Simulation summary

TiSi₂O₆ (amorphous), one NO molecule; rev-vdW-DF2 on r2SCAN+rVV10 geometries (remark: not checked against measurements; a learned potential made the glass; the search can miss sites where the gas takes an electron or reacts; in some cells counted from a lower form of the glass, or the top is approximate, as no saddle converged); barrier to diffusion (highest point of the easiest path through the glass, relative to the lowest site, median over 5 cells) 1.17 eV
boron-doped amorphous silica (4 B per 15 Si, Si₃₀B₈O₇₂ supercell), one CO2 molecule; r2SCAN+rVV10 (remark: not checked against measurements; the glass is a bond-switching model; in some cells a lower site may be missing); barrier to diffusion (highest point of the easiest path through the glass, relative to the lowest site, median over 5 cells) 1.27 eV; barrier to diffusion with zero-point energy (highest point of the easiest path through the glass, relative to the lowest site, median over 5 cells) 1.28 eV